Within r2SCAN+SOC, mercury zinc telluride (Hg2ZnTe3) (C2) is found to have an electron effective mass of 0.24 m_0.
indium niobium sulfide (InNbS4) (R-3m) (external pressure of 20 GPa) was studied in LAK (remark: doubtful), where its density of electronic states g(E) within roughly 0.2 eV on either side of the Fermi level equals 0.231 states/eV per atom.